DFT results

LDA (VWN) gives the palladium platinum silicide Pd2Pt6Si (No. 71) (under uniaxial strain of -1.5% in the [010] direction) an electronic DOS in a window of about ±0.2 eV centered on the Fermi energy of 1.042 states/eV per atom.

LDA predicts that the Mg-Ga-Al compound Mg2GaAl2 (No. 10) has an electronic DOS in a window of about ±0.2 eV centered on the Fermi energy of 0.365 states/eV per atom.

HSE06 predicts that the U-Cu-Ga compound UCuGa (No. 194) has an electronic DOS in a window of about ±0.2 eV centered on the Fermi energy of 0.451 states/eV per atom, a spin polarization P close to the Fermi level of 9.10 % and a maximum local spin moment of 2.166 μ_B.

rVV10 gives the tantalum tin sulfide TaSn2S6 (No. 12) an electronic DOS in a window of about ±0.2 eV centered on the Fermi energy of 0.241 states/eV per atom, a Voigt–Reuss–Hill shear modulus of 21.39 GPa, a VRH-averaged elastic modulus E of 53.71 GPa and a Voigt-Reuss-Hill Poisson ratio ν_VRH of 0.255.

r²SCAN-L gives Ta2FeCu (P4/mmm) an electronic DOS in a window of about ±0.2 eV centered on the Fermi energy of 0.704 states/eV per atom, a mean magnitude of the group velocity on the Fermi surface of 2.846 10⁵ m/s, a spin polarization P close to the Fermi level of 39.44 % and a maximum local spin moment of 1.433 μ_B.

GGA-PBEsol predicts that the nickel silicide NiSi (No. 59) ([001], [010] shear strain component = +1.12%) has an electronic DOS in a window of about ±0.2 eV centered on the Fermi energy of 0.278 states/eV per atom, a mean magnitude of the group velocity on the Fermi surface of 5.904 10⁵ m/s, an energy relative to the unstrained structure of 0.570 meV atom⁻¹ and a shear component of the stress tensor of 1.455 GPa.

LDA predicts that the tantalum vanadium carbide Ta3VC4 (No. 221) (under uniaxial strain of +0.8% in the [001] direction) has an electronic DOS in a window of about ±0.2 eV centered on the Fermi energy of 0.454 states/eV per atom.

LDA gives a 2D slab of titanium tin selenide TiSn2Se6 an electronic DOS in a window of about ±0.2 eV centered on the Fermi energy of 0.232 states/eV per atom.

r²SCAN gives Pd2Si3 (P63/mmc) (on the lattice of Pd2Ge3) an electronic DOS in a window of about ±0.2 eV centered on the Fermi energy of 0.301 states/eV per atom.

LDA predicts that the Co-Ag-Sn compound CoAgSn6 (No. 148) has an electronic DOS in a window of about ±0.2 eV centered on the Fermi energy of 0.494 states/eV per atom.

GGA-PBEsol predicts that the Ti-Nb-Ni-Cu compound TiNb2NiCu6 (No. 99) has an electronic DOS in a window of about ±0.2 eV centered on the Fermi energy of 0.812 states/eV per atom.

r²SCAN gives In2Ga2NSb3 (R-3m) (remark: doubtful) an electronic DOS in a window of about ±0.2 eV centered on the Fermi energy of 0.386 states/eV per atom.

r²SCAN predicts that ordered Mg0.5Hg0.5Se (No. 12) has an electronic DOS in a window of about ±0.2 eV centered on the Fermi energy of 0.256 states/eV per atom.

GGA-PBEsol predicts that delta-Al3Pd2 has an electronic DOS in a window of about ±0.2 eV centered on the Fermi energy of 0.231 states/eV per atom.

HSE06 predicts that the Co-Pd compound CoPd (No. 51) (under 20 GPa) has an electronic DOS in a window of about ±0.2 eV centered on the Fermi energy of 0.359 states/eV per atom, a spin polarization P close to the Fermi level of -42.89 %, a Voigt–Reuss–Hill shear modulus of 51.35 GPa, a VRH-averaged elastic modulus E of 143.5 GPa, a maximum local spin moment of 2.377 μ_B and a Voigt-Reuss-Hill Poisson ratio ν_VRH of 0.397. Experiment gives CoPd (phase not stated) at ambient pressure an ordered moment of 2 μB (for Co, neutron diffraction).

SCAN+rVV10 predicts that the hafnium chromium nitride Hf3CrN4 (No. 166) has an electronic DOS in a window of about ±0.2 eV centered on the Fermi energy of 0.243 states/eV per atom, a spin polarization P close to the Fermi level of -21.89 % and a maximum local spin moment of 2.208 μ_B.

r²SCAN+D3(BJ) gives AsSe (No. 216) (under 4.5 GPa) an electronic DOS in a window of about ±0.2 eV centered on the Fermi energy of 0.574 states/eV per atom, a mean magnitude of the group velocity on the Fermi surface of 7.874 10⁵ m/s and a H − H(Cmc21) of 555.2 meV atom⁻¹.

r²SCAN+SOC gives Ta4Ga3Al (Pmm2) (+1.5% uniaxial strain along [001], other dimensions held) an electronic DOS in a window of about ±0.2 eV centered on the Fermi energy of 0.212 states/eV per atom.

HSE06 predicts that the Pd-Co compound Pd6Co (No. 12) (fixed Pd6Pt cell) has an electronic DOS in a window of about ±0.2 eV centered on the Fermi energy of 0.483 states/eV per atom, a spin polarization P close to the Fermi level of -49.32 % and a maximum local spin moment of 2.596 μ_B.

r²SCAN gives the Rh-Pt-Ag-Al compound RhPtAg2Al4 (No. 99) an electronic DOS in a window of about ±0.2 eV centered on the Fermi energy of 0.319 states/eV per atom.

r²SCAN+SOC predicts that the yttrium nickel boride YNi2B2 (No. 70) (under uniaxial strain of +2% in the [001] direction) has an electronic DOS in a window of about ±0.2 eV centered on the Fermi energy of 0.554 states/eV per atom.

GGA-PBEsol gives Ta4VW (C2/m) (+0.75% shear strain between [010] and [001]) an electronic DOS in a window of about ±0.2 eV centered on the Fermi energy of 1.208 states/eV per atom, an energy relative to the unstrained structure of 0.172 meV atom⁻¹ and a shear component of the stress tensor of 0.447 GPa.

LDA gives the Co-Ni-Ag compound Co2NiAg3 (No. 156) an electronic DOS in a window of about ±0.2 eV centered on the Fermi energy of 1.069 states/eV per atom, a spin polarization P close to the Fermi level of -69.48 % and a maximum local spin moment of 1.712 μ_B.

HSE06 gives NaCl-type ScP an electronic DOS in a window of about ±0.2 eV centered on the Fermi energy of 0.076 states/eV per atom.

r²SCAN+rVV10+SOC predicts that the cobalt platinum nickel silicide CoPtNi2Si4 (No. 107) (+2.4% equibiaxial strain in (001)) has an electronic DOS in a window of about ±0.2 eV centered on the Fermi energy of 0.305 states/eV per atom, an energy relative to the unstrained structure of 12.52 meV atom⁻¹ and an average in-plane stress (tensile positive) of 6.636 GPa.

GGA-PBEsol predicts that TaWCN (P3m1) has an electronic DOS in a window of about ±0.2 eV centered on the Fermi energy of 0.392 states/eV per atom.

HSE06 gives the La-Ag-Al compound La5Ag4Al (No. 123) an electronic DOS in a window of about ±0.2 eV centered on the Fermi energy of 0.562 states/eV per atom.

v2-sregTM gives the La-Zn-Ga-Al compound LaZn2GaAl (No. 44) ((001) biaxial strain, ε∥ = +1%, ε⊥ = 0) an electronic DOS in a window of about ±0.2 eV centered on the Fermi energy of 0.299 states/eV per atom.

rSCAN predicts that the Sr-Mg-Au-Pb compound SrMg2Au2Pb2 (No. 166) (fixed SrMg2Au2Sn2 cell) has an electronic DOS in a window of about ±0.2 eV centered on the Fermi energy of 0.285 states/eV per atom.

r²SCAN predicts that the Fe-Rh-Au-Ga compound FeRh4AuGa2 (No. 123) ((001) biaxial strain, ε∥ = +3%, ε⊥ = 0) has an electronic DOS in a window of about ±0.2 eV centered on the Fermi energy of 0.560 states/eV per atom, a spin polarization P close to the Fermi level of -31.50 %, a maximum local spin moment of 3.448 μ_B and an orbital contribution to the magnetic moment of the most magnetic element of 0.059 μ_B.

HSE06 predicts that C40 TiSi2 (No. 180) (under 1.5 GPa) has an electronic DOS in a window of about ±0.2 eV centered on the Fermi energy of 0.304 states/eV per atom.

MVS gives CrCo2Ge (Fm-3m) (-4.5% biaxial strain in the (110) plane, other dimensions held) an electronic DOS in a window of about ±0.2 eV centered on the Fermi energy of 0.506 states/eV per atom, a mean magnitude of the group velocity on the Fermi surface of 1.950 10⁵ m/s, a spin polarization P close to the Fermi level of 92.23 % and a maximum local spin moment of 2.227 μ_B.